DFT results

Formula; Theory; Remark; Vacancy-mediated migration barrier of substitutional Cu on Au sites, as an Cu–vacancy pair [eV]
transgranular (lattice) diffusion of Cu in fcc Au; PBEsol; the same calculation in r2SCAN missed its lab check; 0.64